Calculated properties

Formula & Method & Remark & Result \\
\hline
cubic PdCu$_{3}$ (100) grown on cubic Bi$_{2}$Ru$_{2}$O$_{7}$ (100) & r2SCAN+rVV10 & the work of separation missed its lab check & work per unit area to separate the interface into two free surfaces 1.26 J/m^2; contact potential across the interface 0.07 eV \\
CuAu (101)/α-cristobalite-type SiO$_{2}$ (111) & r2SCAN+rVV10 & this method failed a lab check: a work of adhesion's change between two substrates & reversible work per unit area to separate the interface into two free surfaces 0.24 J/m^2; work of adhesion (limited to the metal's work of cohesion) 0.24 J/m^2 \\
6H SiC (0001)B grown on orthorhombic TlI (010) & r2SCAN+rVV10 & - & work per unit area to separate the interface into two free surfaces 0.47 J/m^2; closest atomic contact across the interface 2.49 Å; interface dipole 0.59 eV \\
tetragonal BaAu$_{2}$O$_{4}$ (112) grown on cubic BaS (100) & r2SCAN+rVV10 & - & work per unit area to separate the interface into two free surfaces 1.20 J/m^2 \\
P3221 SiO2(01-11) on P-4m2 AlInP2(100) [zincblende (110)] & r2SCAN+rVV10 & - & work per unit area to separate the interface into two free surfaces 0.97 J/m^2; interface dipole 0.24 eV \\
rhombohedral Ni$_{3}$S$_{2}$ (10$\bar{1}$1) grown on monoclinic B$_{4}$C (010) & r2SCAN+rVV10 & this method failed a lab check: work of separation & work per unit area to separate the interface into two free surfaces 2.76 J/m^2 \\
tetragonal MgGeP$_{2}$ (110) grown on cubic Si (111) & r2SCAN+rVV10 & - & work per unit area to separate the interface into two free surfaces 1.71 J/m^2; interface dipole -0.19 eV \\
tetragonal NbP (001) grown on cubic PbTe (100) & r2SCAN+rVV10 & this method failed a lab check: work of separation & work per unit area to separate the interface into two free surfaces 0.95 J/m^2 \\
cubic C (110) grown on cubic Rb$_{2}$PbCl$_{6}$ (110) & r2SCAN+rVV10 & - & work per unit area to separate the interface into two free surfaces 0.58 J/m^2; interface dipole -1.28 eV \\
cubic Cu$_{3}$TaTe$_{4}$ (110) grown on cubic Y$_{3}$Al$_{5}$O$_{12}$ (110) & r2SCAN+rVV10 & - & work per unit area to separate the interface into two free surfaces 0.53 J/m^2; interface dipole 0.86 eV \\
cubic Mg$_{2}$Si (111) grown on cubic Si (111) & r2SCAN+rVV10 & - & work per unit area to separate the interface into two free surfaces 1.38 J/m^2; interface dipole -1.71 eV \\
cubic C (110) grown on monoclinic SnNb$_{2}$O$_{6}$ (100) & r2SCAN+rVV10 & - & work per unit area to separate the interface into two free surfaces 0.52 J/m^2; interface dipole 0.75 eV \\
Immm Ti3B4(001) on I41md NbAs(001) & r2SCAN+rVV10 & the work of separation and contact potential missed their lab checks & work per unit area to separate the interface into two free surfaces 2.38 J/m^2; contact potential across the interface -0.63 eV \\
Fm-3m PbSe(110) on Fd-3m C(110) & r2SCAN+rVV10 & - & work per unit area to separate the interface into two free surfaces 1.25 J/m^2; interface dipole -0.68 eV \\
tetragonal NbAs (001) grown on cubic Pt (111) & r2SCAN+rVV10 & the work of separation and contact potential missed their lab checks & work per unit area to separate the interface into two free surfaces 3.52 J/m^2; contact potential across the interface -1.37 eV \\
cubic C (110) grown on cubic BeS (110) & r2SCAN+rVV10 & - & work per unit area to separate the interface into two free surfaces 1.20 J/m^2; interface dipole 0.74 eV \\
orthorhombic Si$_{2}$N$_{2}$O (100) grown on hexagonal InGaO$_{3}$ (0001) & r2SCAN+rVV10 & - & work per unit area to separate the interface into two free surfaces 2.45 J/m^2 \\
P-43m Cu3VSe4(110) on Ia-3 Y2O3(110) & r2SCAN+rVV10 & - & work per unit area to separate the interface into two free surfaces 0.88 J/m^2; interface dipole 3.00 eV \\
Au (001)/HfC (110) & r2SCAN+rVV10 & - & reversible work per unit area to separate the interface into two free surfaces 3.04 J/m^2; work of adhesion (limited to the metal's work of cohesion) 2.79 J/m^2; contact angle θ 0 deg; interface distance d$_{int}$ 1.28 Å \\
SiO$_{2}$ (100) [I$\bar{4}$2d] grown on cubic Lu$_{2}$O$_{3}$ (110) & r2SCAN+rVV10 & - & work per unit area to separate the interface into two free surfaces 1.31 J/m^2; interface dipole 1.44 eV \\
cubic LiAlGe (110) grown on cubic Cu$_{2}$O (110) & r2SCAN+rVV10 & - & work per unit area to separate the interface into two free surfaces 1.67 J/m^2; interface dipole -0.38 eV \\
monoclinic Ni$_{3}$Sn$_{4}$ (001) grown on tetragonal MnPt (001) & r2SCAN+rVV10 & - & work per unit area to separate the interface into two free surfaces 3.46 J/m^2 \\
tetragonal In (110) grown on cubic In$_{2}$O$_{3}$ (100) & r2SCAN+rVV10 & this method failed a lab check: work of separation & work per unit area to separate the interface into two free surfaces 1.72 J/m^2 \\
monoclinic NbSe$_{3}$ (001) grown on cubic CoGa (110) & r2SCAN+rVV10 & - & work per unit area to separate the interface into two free surfaces 1.17 J/m^2; closest atomic contact across the interface 2.33 Å; contact potential across the interface 0.34 eV \\
tetragonal NbP (001) grown on cubic ErSb (100) & r2SCAN+rVV10 & the work of separation and contact potential missed their lab checks & work per unit area to separate the interface into two free surfaces 0.92 J/m^2; contact potential across the interface 0.46 eV \\
SiO$_{2}$ (101) [I$\bar{4}$2d] grown on cubic CaF$_{2}$ (111) & r2SCAN+rVV10 & - & work per unit area to separate the interface into two free surfaces 0.60 J/m^2; interface dipole 0.59 eV \\
Ru(0001) on LiTaO3(11−20) (lithium niobate structure) & r2SCAN+rVV10 & this method failed a lab check: a work of adhesion's change between two substrates & reversible work per unit area to separate the interface into two free surfaces 1.54 J/m^2; work of adhesion (limited to the metal's work of cohesion) 1.54 J/m^2; contact angle θ 121 deg \\
monoclinic MgGeO$_{3}$ (010) grown on monoclinic BiScO$_{3}$ (010) & r2SCAN+rVV10 & - & work per unit area to separate the interface into two free surfaces 0.95 J/m^2; interface dipole 1.35 eV \\
hexagonal Ti$_{5}$Si$_{3}$ (10$\bar{1}$0) grown on tetragonal NbAs (001) & r2SCAN+rVV10 & the work of separation and contact potential missed their lab checks & work per unit area to separate the interface into two free surfaces 3.41 J/m^2; contact potential across the interface -0.42 eV \\
tetragonal NbP (001) grown on tetragonal ZrSiS (001) & r2SCAN+rVV10 & the work of separation and contact potential missed their lab checks & work per unit area to separate the interface into two free surfaces 0.87 J/m^2; contact potential across the interface -0.33 eV \\
orthorhombic Pd$_{3}$S (001) grown on hexagonal Lu (10$\bar{1}$0) & r2SCAN+rVV10 & the work of separation and contact potential missed their lab checks & work per unit area to separate the interface into two free surfaces 4.32 J/m^2; contact potential across the interface 1.48 eV \\
cubic Cu$_{3}$VSe$_{4}$ (110) grown on cubic NaI (110) & r2SCAN+rVV10 & - & work per unit area to separate the interface into two free surfaces 0.44 J/m^2 \\